Simulation summary

| Compound | Space group | Case | Functional | Remark | Time of maximum potential energy [fs] | Distance between the recoiling atom and its original site at the time of maximum PE [angstrom] | In–In distance of closest approach in the simulation cell [angstrom] | In–P distance of closest approach in the simulation cell [angstrom] | P–P distance of closest approach in the simulation cell [angstrom] |
|---|---|---|---|---|---|---|---|---|---|
| InP (indium monophosphide) | F-43m, cubic | PKA on the In sublattice, bonded to 4 P, 144-atom cell at 0 K, kicked about 3° off [-1-1-1], 68° from pointing at a bonded neighbour, on a line that passes 2.2 Å from the P atom 4.4 Å ahead, one trajectory after a recoil of 10.9 eV | r2SCAN molecular dynamics | may be off, as a trajectory didn't conserve energy well | 246.4 | 4.41 | 2.62 | 2.33 | 3.33 |